Compound & Space group & Theory & Result \\
\hline
Cs6BaF8 & Fm-3m & r2SCAN + spin-orbit coupling & spin-splitting energy ΔE (VB) 0.00 meV; valence-band spin-splitting coefficient α 0.00 eV Å; spin splitting Δ$_{CB}$ 0.00 meV; spin-splitting parameter α of the conduction band 0.00 eV Å \\
Cl$_{3}$Cs$_{2}$K & #164 & r2SCAN + spin-orbit coupling & spin-splitting energy ΔE (VB) 0.00 meV; valence-band spin-splitting coefficient α 0.00 eV Å; spin splitting Δ$_{CB}$ 0.00 meV; spin-splitting parameter α of the conduction band 0.00 eV Å \\
H$_{6}$O$_{12}$P$_{3}$Sc & #161 & r2SCAN + spin-orbit coupling & spin-splitting energy ΔE (VB) 0.00 meV; spin splitting Δ$_{CB}$ 0.00 meV \\
C$_{11}$H$_{10}$BrN$_{3}$O & #2 & r2SCAN + spin-orbit coupling & spin-splitting energy ΔE (VB) 0.00 meV; valence-band spin-splitting coefficient α 0.00 eV Å; spin splitting Δ$_{CB}$ 0.00 meV; spin-splitting parameter α of the conduction band 0.00 eV Å \\
Ba2Si2Te5 & Pna21 & r2SCAN + spin-orbit coupling & spin-splitting energy ΔE (VB) 3 meV; spin splitting Δ$_{CB}$ 0.00 meV; spin-splitting parameter α of the conduction band 0.31 eV Å \\
C10H17NO3 & P21 & r2SCAN + spin-orbit coupling & spin-splitting energy ΔE (VB) 0.00 meV; spin splitting Δ$_{CB}$ 0.00 meV \\
Nb$_{2}$O$_{7}$PbRb$_{2}$ & #44 & r2SCAN + spin-orbit coupling & spin-splitting energy ΔE (VB) 0.00 meV; valence-band spin-splitting coefficient α 0.08 eV Å; spin splitting Δ$_{CB}$ 30 meV; spin-splitting parameter α of the conduction band 0.14 eV Å \\
H$_{6}$Mg$_{2}$Sr & #123 & r2SCAN + spin-orbit coupling & spin-splitting energy ΔE (VB) 0.00 meV; valence-band spin-splitting coefficient α 0.00 eV Å; spin splitting Δ$_{CB}$ 0.00 meV; spin-splitting parameter α of the conduction band 0.00 eV Å \\